When Pb2CdI6 in P-31m is calculated with HSE06+D3, the calculated bandgap is 3.17 eV. We ran HSEsol on the (1 0 0) facet of InSnBi in I4mm (slab thickness = 9.0 Å) and found that its calculated bandgap is 0.00 eV. When Tl2HgSnTe4 in I-42m is calculated with vdW-DF3-opt1, the calculated bandgap is 0.00 eV. When the (11-20) surface of BaPdAg2 in R-3m (9.3 Å film) is calculated with HSE06, the calculated bandgap is 0.00 eV. We ran HSE12 on the (11-20) facet of VNbCSn in P-6m2 (slab thickness = 6.3 Å) and found that its calculated bandgap is 0.00 eV. When the (1 1 0) facet of GeSi2 in I41/amd (d_slab = 9.6 Å, hydrogen termination) is calculated with HISS, the calculated bandgap is 2.21 eV. We ran r²SCAN on the (1 0 0) facet of ordered Ga0.2Al0.8N in I-4 (slab thickness = 13.9 Å) and found that its calculated bandgap is 1.16 eV. When the (1 1 0) facet of Ti4CoZn3 in P4/mmm (slab thickness = 4.3 Å) is calculated with HSE06, the calculated bandgap is 0.00 eV.